Computed values

| Compound | Symmetry | Case | Functional | Remark | Result |
|---|---|---|---|---|---|
| tetragonal AuRu2Y3 | P4/mmm, tetragonal | +1.5% uniaxial strain along [100] | r2SCAN | - | minimum optical phonon frequency ω_min at the Γ point (imaginary modes negative) 59.60 cm⁻¹ |
| orthorhombic AuCaCuSr | Amm2, orthorhombic | - | PET-OMAD-S (machine-learned potential) | without LO-TO splitting | highest optical phonon frequency at Γ 169 cm⁻¹ |
| cubic CaGaLaPd | F-43m, cubic | - | WC | - | density of electronic states g(E) within roughly 0.2 eV on either side of the Fermi level 0.758 states/eV per atom; average Fermi velocity 4.137 10⁵ m/s |
| rhombohedral Cd2SeSn2Te3 | R3m, rhombohedral | - | HSE12+SOC | - | theoretical band gap Eg 0.00 eV |
| monoclinic CoMo6W | C2/m, monoclinic | - | PET-OMat-S (machine-learned potential) | not the ground state | formation energy from the elements 0.10 eV atom⁻¹ |
| trigonal In3NiPd | P3m1, trigonal | - | r2SCAN | - | ρλ figure of merit for c-axis transport 20.32 10⁻¹⁶ Ω m² |
| CaMg3H4N4 | P2 | - | PBEsol | - | mean atomic volume 10.4 Å³ per atom |
| rhombohedral As2Ba4BrH | R-3m, rhombohedral | -1.5% biaxial strain in the (0001) plane | PBEsol | - | mean atomic volume 33.3 Å³ per atom |